DFT results

Formula	Space group	Case	Theory	Remark	Result	measured
rhombohedral BaBiO₃	-	biaxially strained by +2.25% in the (112̄0) plane	GGA-PBEsol	doubtful: the cells may differ in a second way, such as a distortion that only some of them made, so their differences needn't come from the stated change	lowest optical phonon at the zone centre (negative if imaginary) 49.65 cm⁻¹	-
Au1 Cu1 In2 O4	P6̄m2	P = 4 GPa	PET-OMat-S (machine-learned potential)	-	lowest optical phonon at the zone centre (negative if imaginary) 29.70 cm⁻¹	-
Ba1 O3 Zr1	I4/mcm	biaxially strained by +3% in the (001) plane	GGA-PBEsol	-	lowest optical phonon at the zone centre (negative if imaginary) -71.23 cm⁻¹; mean electronic relative permittivity 4.936; long-wavelength refractive index (mean over directions) 2.222; birefringence (extraordinary less ordinary index) 0.013	unstrained Ba1 O3 Zr1 (Pm-3m): electronic permittivity 4
Ga3 In1 S2 Te2	P3m1	-	PET-MAD-S 1.6+D3(BJ) (machine-learned potential)	-	lowest optical phonon at the zone centre (negative if imaginary) 21.06 cm⁻¹	-